Calculated properties

## Sc7Pd2Se2 in Imm2
r²SCAN results
absorption of a small sphere in water (400 to 700 nm): 22 μm²/μm³
absorption of a small sphere in water (700 to 1350 nm): 6.5 μm²/μm³

## In3AsSe6 in P-1
r2SCAN+rVV10 results
hole mass (at 34° from [10−1]): 0.38 m_e
hole mass (at 22° from [101]): 0.68 m_e
hole mass (at 3° from the normal to the ac plane): 7.5 m_e

## orthorhombic LaAgZn₃ in Cmcm, orthorhombic
r²SCAN results
electrons per atom (filled shells, Zn 3d): 10
band centre from the Fermi level (filled shells, Zn 3d): -7.29 eV

## monoclinic C₁₄H₁₀Cl₃NO₄ in C2, monoclinic
r2SCAN+rVV10 shifted to the HSE06 gap results
onset of direct absorption at 1 per μm: 4.18 eV
computed onset above band gap: 0.02 eV
onset of direct absorption at 10 per μm: 4.25 eV
direct absorption at 589 nm: 0.00 per μm
efficiency of an ideal solar cell 0.5 μm thick by direct absorption: 0.0 %

## rhombohedral SnNb₂O₆ in R3m, rhombohedral
r²SCAN results
density: 5.32 g/cm³

## monoclinic KGdW₂O₈ in C2/c, monoclinic
r²SCAN results
electrons per atom (filled shells, K 3p): 6.0
band centre from the valence band top (filled shells, K 3p): -11.01 eV
electrons per atom (filled shells, Gd 5d): 1.1
band centre from the valence band top (filled shells, Gd 5d): -2.94 eV
electrons per atom (filled shells, Gd 4f): 7.1
band centre from the valence band top (filled shells, Gd 4f): -2.14 eV

## hexagonal MoMnGaC in P6₃mc, hexagonal
r²SCAN results
mean Bader charge (Mo): 0.82 e
mean Bader charge (Mn): 0.83 e
mean Bader charge (Ga): -0.24 e
mean Bader charge (C): -1.42 e

## tetragonal Ba₂PdPt₄Ge₃ in P-4m2, tetragonal
r²SCAN results
electrons per atom (filled shells, Ba 5p): 6.0
band centre from the Fermi level (filled shells, Ba 5p): -13.09 eV
electrons per atom (filled shells, Pd 4d): 9.4
band centre from the Fermi level (filled shells, Pd 4d): -2.44 eV
electrons per atom (filled shells, Pt 5d): 9.1
band centre from the Fermi level (filled shells, Pt 5d): -3.34 eV

## hexagonal Gd₃MnGaS₇ in P6₃, hexagonal
r²SCAN results
electrons per atom (filled shells, Gd 5d): 1.8
electrons per atom (filled shells, Gd 4f): 7.1
band centre from the valence band top (filled shells, Gd 4f): -5.02 eV
electrons per atom (filled shells, Mn 3d): 5.3
band centre from the valence band top (filled shells, Mn 3d): -2.67 eV
electrons per atom (filled shells, Ga 4s): 0.9

## monoclinic Zr₃Zn₂Al₄ in C2/m, monoclinic
r²SCAN results
electrons per atom (filled shells, Zr 4d): 3.4
band centre from the Fermi level (filled shells, Zr 4d): -2.09 eV
electrons per atom (filled shells, Zn 3d): 9.9
band centre from the Fermi level (filled shells, Zn 3d): -7.72 eV
electrons per atom (filled shells, Al 3p): 2.5
band centre from the Fermi level (filled shells, Al 3p): -3.15 eV

## trigonal AcVAsO₆ in P312, trigonal
r2SCAN+U results
field gradient Vzz (As): -0.07 ×10²¹ V/m²
field gradient's asymmetry (As): 0.73
quadrupole coupling size (As): 0.523 MHz
highest NQR line (As): 0.284 MHz
field gradient Vzz (O): 7.62 ×10²¹ V/m²
field gradient's asymmetry (O): 0.36

## FePt9Al2 in P4/mmm
r²SCAN results
resistivity times mean free path along worst axis: 14.4 ×10⁻¹⁶ Ω m²

## monoclinic MgAl₂Te₂Se₂ in C2, monoclinic
r2SCAN+rVV10 results
field gradient Vzz (Se): -16.0 ×10²¹ V/m²
field gradient's asymmetry (Se): 0.65

## Nb3VSe6 in P6322
r²SCAN results
plasma frequency: 0.66 eV
rms Fermi velocity: 2.42 ×10⁵ m/s
resistivity times mean free path: 328 ×10⁻¹⁶ Ω m²
lowest plasma frequency: 0.60 eV
highest plasma frequency: 0.76 eV
resistivity times mean free path along best axis: 220 ×10⁻¹⁶ Ω m²

## rhombohedral HgIrF₆ in R-3, rhombohedral
HSE06 results
sizes of the largest moments within atomic spheres (Ir): 0.55 μB

## trigonal Pd₃Au₂Bi in P-3m1, trigonal
r²SCAN results
elastic constant (C11): 193 GPa
elastic constant (C12): 123 GPa
elastic constant (C13): 104 GPa
elastic constant (C33): 222 GPa
elastic constant (C44): 14.7 GPa
elastic constant (C14): 22.8 GPa